At the r2SCAN-D4//ωB97X-D3(BJ) level, the gas-phase ion-pair formation e⁻ + Si(OMe)3(acac) → Si(OMe)3⁺ + acac⁻ + e⁻ (acac: acetylacetonato) (remark: not checked against measurements) shows a thermochemical threshold energy at 0 K of 7.71 eV.
At the RPBE//r2SCAN+rVV10 level, the reaction CH3* + H* → CH4(g) (recombinative desorption) at two bonded surface atoms (In-CH3 and P-H) on otherwise bare InP(111)A-(2 × 2) surface (1.80 nm² cell) (remark: r2SCAN+rVV10 missed its lab check on barriers; a higher saddle may lie on the way) shows an activation barrier of 1.73 eV and a reverse barrier (from the adsorbed products) of 2.28 eV.
According to HSE06, C on N's site next to P on Si's site in Si2N2O in Cmc21 (charge -1, spin 1/2, about C1 symmetry, nucleus: O with 2 Si at 1.60 to 1.62 Å, 3.87 Å from the atom with the most spin) (remark: this charge is never the stable one) has a net p spin on the atom (in its PAW sphere) of 0.002 electrons.
According to r2SCAN+rVV10, the reaction C(CH3)3* → H* + CH2C(CH3)2(g) (β-hydride elimination; the group's β H atom goes to a surface Sb atom that is bonded to its site) at two bonded surface atoms (Ga-C(CH3)3 and bare Sb) on GaSb (110) surface, otherwise clean (1.58 nm² cell) has a Bader charge of the reacting Sb atom at the transition state of -0.12 e, a Bader charge of the reacting Ga atom at the transition state of 0.58 e and a Bader charge of the reacting H atom at the transition state of -0.18 e.
At the HSE06 (relaxed in HSE06) level, the nitrogen-on-oxygen substitutional defect in amorphous indium-gallium-zinc oxide (In:Ga:Zn molar ratio of 2:3:1) (remark: a learned potential made the glass; not checked against measurements, and a related check on crystals missed) shows a standard deviation over sites of the effective correlation energy U of 0.70 eV.
At the DD-r2SCAN level, interstitial Zr (Zr_i) in monoclinic ZrO2 in P21/c (net spin 0 μB at charge +4 and 1 μB at charge +3) (remark: an unsure charge correction) shows a mass-weighted displacement ΔQ between the charge states (+4/+3) of 1.52 amu^½ Å and a largest displacement of an atom between the charge states (+4/+3) of 0.08 Å.
At the r2SCAN level, Sc diffusing by the vacancy mechanism in RuTi in Pm-3m (on Ti's site, paired with a vacancy of Ti) (remark: not checked against measurements; an upper bound; activation energies built on it missed their lab check) shows a migration barrier (in all three dimensions) of 2.58 eV and a top of the highest hop in which the guest moves (above the lowest guest-vacancy pair) of 2.13 eV.
At the harmonic transition-state theory on r2SCAN+rVV10//rev-vdW-DF2 level, the Al(CH3)2Cl–Br bond-breaking step Al(CH3)2BrCl* → Al(CH3)2Cl* + Br* on Al-terminated D023-ZrAl3(110) (remark: the same calculation in rev-vdW-DF2 missed its lab check on barriers; DFT didn't follow the whole path) shows a log10 of the forward rate constant in s⁻¹ (200 °C) of 7.6, a log10 of the forward rate constant in s⁻¹ (300 °C) of 8.5, a log10 of the forward rate constant in s⁻¹ (400 °C) of 9.2 and a log10 of the backward rate constant in s⁻¹ (300 °C, per site at unit coverages) of 4.0.